Calculated properties

| Crystal | Space group | Case | Theory | Result | measured |
|---|---|---|---|---|---|
| Sc3InN4 | C2/m | C substituting for N (site 1 of 5), 6.25% C | DFT (PBEsol) | cell parameter a 11.12 Å; unit-cell parameter b 6.373 Å; c-axis length 5.576 Å; mean dopant–neighbour distance over the 6 closest atoms 2.274 Å; ΔV_atom/V_atom 0.683 % | - |
| tetragonal strontium tin phosphide SrSnP | P4/nmm | - | r2SCAN meta-GGA | cell parameter a 4.380 Å; c-axis length 8.983 Å | a = 4.345, c = 8.942 Å (NbCrN type) |
| monoclinic hafnium zirconium nitride HfZrN2 | C2/m | carbon replacing nitrogen (C(N)) (next to 3 Hf and 3 Zr), 6.25% C | r2SCAN meta-GGA | cell parameter a 10.69 Å; unit-cell parameter b 3.223 Å; c-axis length 5.609 Å; mean dopant–neighbour distance over the 6 closest atoms 2.258 Å; ΔV_atom/V_atom 0.533 % | - |
| monoclinic Ge2N2O | Cm | - | DFT (PBEsol) | cell parameter a 5.782 Å; unit-cell parameter b 9.342 Å; c-axis length 5.126 Å | - |
| orthorhombic Zr2NbCN2 | Imm2 | oxygen replacing nitrogen (O(N)) (site 1 of 2), 10% O | r2SCAN meta-GGA | cell parameter a 3.231 Å; unit-cell parameter b 4.575 Å; c-axis length 9.685 Å; mean dopant–neighbour distance over the 6 closest atoms 2.366 Å; ΔV_atom/V_atom 0.181 % | - |
| hexagonal SrLa intermetallic | P-6m2 | - | DFT (PBEsol) | cell parameter a 3.853 Å; c-axis length 6.438 Å; crystallographic density Dx 4.544 g/cc; mean NN distance 3.853 Å; separation of the closest pair of atoms 3.853 Å | - |
| rhombohedral Ti3Nb2C2N3 | R3m | tungsten replacing niobium (W(Nb)) (next to 3 C and 3 N), 16.7% W | DFT (PBE) | cell parameter a 3.060 Å; c-axis length 38.00 Å; mean dopant–neighbour distance over the 6 closest atoms 2.168 Å; ΔV_atom/V_atom -0.404 % | - |
| LaYScAlO6 | R3 | - | DFT (PBE) | cell parameter a 5.563 Å; c-axis length 13.48 Å | - |